Calculated properties

Task: estimate the hybrid DFT (HSE06) result for w-BN (P63mc).
Answer: magnetic moment 0.00 μB per atom

Q: What does r2SCAN+rVV10 give for ordered CdAs₁.₅P₀.₅ (C2)?
A: The magnetic moment is 0.00 μB per atom.